At the HSE06@PBE level, a sheet of Ga2SeS (remark: doubtful) shows an electron affinity (EA) of 3.25 eV.